First-principles data

formula & space group & system & functional & remark & result \\
\hline
zirconium diiodide & - & bromine replacing iodine (BrI) (site 1 of 2) in a sheet, sublattice concentration 1/24 & WC & doubtful & E$_{vac}$ − E$_{VBM}$ 3.88 eV \\
YAlC & Cmcm, No. 63 & (110) surface plane, 13.0 Å slab & HISS & - & computed energy gap 0.00 eV \\
MgYSn$_{2}$ & I4/mmm, No. 139 & (100) surface plane, 6.8 Å slab & PBEsol & - & E$_{surf}$ 0.79 J m-2 \\
Mg$_{3}$Ga & P$\bar{6}$m2, No. 187 & neutral gallium-site vacancy (VGa), cell size N$_{atoms}$ = 48 & r2SCAN & - & average DOS within approximately ±0.4 eV of the Fermi level 0.368 states/eV per atom \\
HfPtGe & Pnma & neutral Ge-on-Pt antisite, 24-atom cell & HSE06 & - & computed energy separation between the highest filled and lowest empty states 0.000 eV \\
Rh$_{2}$WO$_{6}$ & P4$_{2}$/mnm, No. 136 & chromium replacing tungsten (CrW), sublattice concentration 1/4 & PBEsol & - & average DOS within approximately ±0.4 eV of the Fermi level 0.346 states/eV per atom; electron spin polarization in an energy window around E$_{F}$ 12.29 %; cell spin magnetic moment 0.444 μ_B; maximum site-projected spin moment 1.448 μ_B \\
CaTaAs$_{2}$ & R$\bar{3}$m, No. 166 & silicon replacing arsenic (SiAs), sublattice concentration 1/14 & r2SCAN+D3(BJ)-ATM+SOC & doubtful: it includes the strain energy of another functional's geometry & energy of substitution 1.39 eV \\
Mg3WN3 & Cmcm & (001) surface, 11.1 Å film & vdW-DF-cx & doubtful: it includes the strain energy of another functional's geometry & E$_{surf}$ 1.35 J m-2 \\
ZnMoO4 & P2/c & Ti substituting for Zn, 1 in 4 & BEEF-vdW & doubtful: the moment doesn't fit the electron count, so bands are partly filled on this k-mesh & cell spin magnetic moment 1.015 μ_B; maximum site-projected spin moment 0.693 μ_B \\
Ca2Cu4AlGe3 & P-4m2 & neutral Cu vacancy (site 3 of 3), 30-atom cell & HSE06 & - & average DOS within approximately ±0.4 eV of the Fermi level 0.341 states/eV per atom \\
ZrAuCuNi$_{3}$ & R3m, No. 160 & - & PBEsol & - & mean atomic volume 13.0 Å^3/atom \\
Mg6InBi5 & P-1 & (010) surface, 13.1 Å film & BEEF-vdW & doubtful: it includes the strain energy of another functional's geometry & E$_{surf}$ 0.37 J m-2 \\